Simulation summary

1. C16H24Cl4CuN2 (#5): PBEsol+SOC largest atomic spin magnetic moment 0.478 μ_B, largest single-atom μ_orb (magnitude) 0.024 μ_B
2. KIn2TiCl6 (R3): HSE06 largest atomic spin magnetic moment 0.934 μ_B
3. NpCl4 (I41/amd): sX-LDA largest atomic spin magnetic moment 3.339 μ_B
4. Sr2CuF6 (Cmce), +1% uniaxial strain along [100]: B1WC largest atomic spin magnetic moment 0.765 μ_B
5. Cr1 Hf1 Mo2 N4 (#156): HSE06 largest atomic spin magnetic moment 2.737 μ_B
6. Mg3 O8 V2 Zn1 (#166), +2.4% [0001] uniaxial strain: r²SCAN largest atomic spin magnetic moment 1.038 μ_B, strain energy 4.245 meV atom⁻¹, applied uniaxial stress (σ > 0 for tension) 5.690 GPa
7. Gd4 O7 Pd1 (#12): PBEsol largest atomic spin magnetic moment 6.776 μ_B
8. beta-oxygen: r²SCAN+D3(BJ) largest atomic spin magnetic moment 0.833 μ_B
9. Ni1 O4 V1 (#74): r²SCAN largest atomic spin magnetic moment 0.884 μ_B
10. Fe2Te3O12 (P21/c): r²SCAN+rVV10 (remark: not the ground state) largest atomic spin magnetic moment 4.051 μ_B
11. Ba2 Cr1 Nb1 O6 (#225): TASK (remark: not the ground state) largest atomic spin magnetic moment 2.954 μ_B
12. Al4 Fe1 Ni1 Ru2 (#99): HSE06 largest atomic spin magnetic moment 2.658 μ_B
13. Cr1 Sb1 Zr1 (#62): HSE06 largest atomic spin magnetic moment 3.664 μ_B
14. Au1 Cr1 Se4 (#10), parallel spin alignment: r²SCAN largest atomic spin magnetic moment 2.797 μ_B
15. MnCo2B4 (Immm), spins up-down-up-down: r²SCAN largest atomic spin magnetic moment 2.137 μ_B
16. Al1 Co4 Ti5 (#123): PBEsol largest atomic spin magnetic moment 0.557 μ_B
17. Ca2 I6 Mn1 (#162), at 1 gigapascals: rev-vdW-DF2 largest atomic spin magnetic moment 4.332 μ_B
18. C16H28CuN2O2 (#15), -2.25% biaxial strain parallel to (100): r²SCAN+D3(BJ) largest atomic spin magnetic moment 0.614 μ_B, strain energy 0.227 meV atom⁻¹, mean in-plane stress σ_∥ (positive = tensile) -0.356 GPa
19. Ba3 Ni1 O4 (#167), +1% biaxial strain in (0001), no Poisson relaxation: HSE06 largest atomic spin magnetic moment 1.481 μ_B
20. Cu1 F8 Ni2 Sr1 (#65): HSE06 largest atomic spin magnetic moment 1.804 μ_B
21. Co1 Fe3 Mn1 (#107): PBEsol largest atomic spin magnetic moment 2.537 μ_B
22. C10H2CuF12O4 (#2), at 2 gigapascals: optB86b-vdW+U+SOC largest atomic spin magnetic moment 0.653 μ_B, largest single-atom μ_orb (magnitude) 0.036 μ_B
23. NiCr2SnO6 (R3): PBEsol+SOC largest atomic spin magnetic moment 2.813 μ_B, largest single-atom μ_orb (magnitude) 0.136 μ_B
24. Ce1 Rb1 S2 (#166), [11-20], [0001] shear strain component = +4.5%: HSE06 largest atomic spin magnetic moment 0.983 μ_B